DFT results

compound, space group, case, method, remark, "change in relaxed work of separation per Al atom (bulk-to-surface segregation energy, negative if embrittling) [eV]", relative change in relaxed cleavage energy compared with the pristine crystal [%]
ruthenium metal (Ru), #194, "(0001) cleavage through a layer of substitutional Al on Ru sites, 1 Al per 3 primitive in-plane unit cells (planar density 5.26 × 10¹⁴ cm⁻²), electrically neutral cell, fracture plane between layers initially 2.13 Å apart", PBEsol on rescaled r2SCAN geometries, the same calculation in r2SCAN missed its lab check, -1.13, -15.8